DFT results

r2SCAN+rVV10 predicts that YNbO4(010) with an AuSn(0001) overlayer (remark: this method failed a lab check: work of separation) has a W_sep of 0.252 J/m².
r2SCAN+rVV10 predicts that TiS3(101) with a CaGeN2(100) overlayer has a W_sep of 1.29 J/m², a shortest nearest-neighbour distance across the interface of 1.69 angstrom and a potential step due to the interface dipole of -0.172 eV.
r2SCAN+rVV10 predicts that c-BN(110) with a Cu3TaS4(110) overlayer has a W_sep of 0.581 J/m², a shortest nearest-neighbour distance across the interface of 1.92 angstrom and a potential step due to the interface dipole of -0.656 eV.
r2SCAN+rVV10 predicts that P42/mnm SnO2(110) on C2/m HgCdO2(100) has a W_sep of 0.968 J/m², a shortest nearest-neighbour distance across the interface of 2.10 angstrom and a potential step due to the interface dipole of 0.720 eV.
r2SCAN+rVV10 gives I-43m Li3NbO4(110) on F-43m CdS(110) a W_sep of 0.538 J/m², a shortest nearest-neighbour distance across the interface of 2.24 angstrom and a potential step due to the interface dipole of -0.866 eV.
r2SCAN+rVV10 gives Ge(100) with a Pr2O2Se(01-11) overlayer, coincidence cell 2 a W_sep of 0.825 J/m², a shortest nearest-neighbour distance across the interface of 2.09 angstrom and a potential step due to the interface dipole of -1.68 eV.
r2SCAN+rVV10 gives TiN(100) with a BaNbO3(100) overlayer, coincidence cell 2 a W_sep of 1.40 J/m², a shortest nearest-neighbour distance across the interface of 2.19 angstrom and a work function difference (BaNbO3 minus TiN) of -0.503 eV.
r2SCAN+rVV10 predicts that R-3m SrCN2(11-20) on I-42d CuInS2(101), fit 2 has a W_sep of 1.32 J/m², a shortest nearest-neighbour distance across the interface of 2.14 angstrom and a potential step due to the interface dipole of -2.17 eV.
r2SCAN+rVV10 predicts that hexagonal GaN(11-20) with a Lu2WO6(100) overlayer has a W_sep of 1.25 J/m², a shortest nearest-neighbour distance across the interface of 1.88 angstrom and a potential step due to the interface dipole of -1.31 eV.
r2SCAN+rVV10 predicts that ScSb(100) with a NiAl(110) overlayer has a W_sep of 1.61 J/m², a shortest nearest-neighbour distance across the interface of 2.57 angstrom and a work function difference (NiAl minus ScSb) of 0.538 eV.
r2SCAN+rVV10 predicts that Ag(111) bonded to GeO2(0001) (quartz type) (remark: this method failed a lab check: a work of adhesion's change between two substrates) has a W_sep of 0.400 J/m², a work of adhesion Wad (at most 2γ_metal) of 0.396 J/m² and a contact angle θ of 133 degrees.
r2SCAN+rVV10 predicts that CoSi2(111) with a Mo2N(101) overlayer has a W_sep of 4.39 J/m², a shortest nearest-neighbour distance across the interface of 2.40 angstrom and a work function difference (Mo2N minus CoSi2) of -1.23 eV.
r2SCAN+rVV10 gives MnPS3(001) with a hexagonal NbN(10-11) overlayer (remark: this method failed a lab check: work of separation) a W_sep of 2.26 J/m².
r2SCAN+rVV10 predicts that Al3Sc(111) bonded to Al2O3(11−20) (corundum type) (remark: this method failed a lab check: a work of adhesion's change between two substrates) has a W_sep of 1.25 J/m², a work of adhesion Wad (at most 2γ_metal) of 1.25 J/m² and a contact angle θ of 99.7 degrees.
r2SCAN+rVV10 predicts that bilayer InSb2Se4Br has a work of separation W_sep of 0.358 J/m², an interlayer shear stiffness of 16.5 GPa/nm and a z_min(upper-layer nuclei) − z_max(lower-layer nuclei) of 1.76 angstrom.
r2SCAN+rVV10 gives ZnGa2O4(100) with a monoclinic Ga2O3(100) overlayer a W_sep of 1.25 J/m², a shortest nearest-neighbour distance across the interface of 1.85 angstrom and a potential step due to the interface dipole of 0.476 eV.
r2SCAN+rVV10 predicts that Fm-3m TiN(100) on R-3m Ba3V2O8(0001) (remark: this method failed a lab check: work of separation) has a W_sep of 0.415 J/m².
r2SCAN+rVV10 gives Au(001) on VN(001) (rock salt structure) a W_sep of 1.54 J/m², a work of adhesion Wad (at most 2γ_metal) of 1.54 J/m², a contact angle θ of 84.1 degrees and an interfacial distance of 2.47 angstrom.
r2SCAN+rVV10 predicts that P4/mmm TaRu(101) on P63/mmc Cr2AlC(10-10) has a W_sep of 3.26 J/m², a shortest nearest-neighbour distance across the interface of 2.10 angstrom and a work function difference (TaRu minus Cr2AlC) of 0.174 eV.
r2SCAN+rVV10 gives NaInSe2(11-20) with a PtSe2(0001) overlayer (remark: this method failed a lab check: work of separation) a W_sep of 0.342 J/m².
r2SCAN+rVV10 gives cubic ZnS(110) with a ZrS3(001) overlayer a W_sep of 0.325 J/m², a shortest nearest-neighbour distance across the interface of 2.89 angstrom and a potential step due to the interface dipole of -0.821 eV.
r2SCAN+rVV10 predicts that Al6Ge5(10-11) with a MgBe2N2(0001) overlayer has a W_sep of 0.723 J/m², a shortest nearest-neighbour distance across the interface of 1.99 angstrom and a potential step due to the interface dipole of -1.48 eV.
r2SCAN+rVV10 predicts that Bi2Sn2O7(110) with a LiCl(100) overlayer has a W_sep of 0.512 J/m², a shortest nearest-neighbour distance across the interface of 1.91 angstrom and a potential step due to the interface dipole of 0.169 eV.
r2SCAN+rVV10 predicts that Fm-3m Al(111) on Cmc21 Al4CO4(110) (remark: this method failed a lab check: work of separation) has a W_sep of 0.938 J/m².